Computed values

hybrid DFT (HSE06) predicts that hexagonal BiCHf2 (P63/mmc, hexagonal) has a min. optical phonon freq. at Γ (imag. as negative) of 50.72 cm⁻¹.

DFT (r2SCAN) predicts that C11b AlCr2 (I4/mmm, tetragonal) (uniaxial [100] strain of +1%) has a cell length c of 8.608 Å, a volumetric mass density of 5.843 g/cc, a mean NN distance of 2.448 Å, a shortest Cr nearest-neighbour distance of 2.363 Å, a maximum distance from Cr to its first-shell neighbors of 2.363 Å and a mean ε_trans of -0.267 %. Measurements on unstrained AlCr2 (C11, I4/mmm) find a = 3, c = 8.63 Å. Measurements on unstrained AlCr2 (I4/mmm) find a density of 5.633 g/cm³ (X-ray).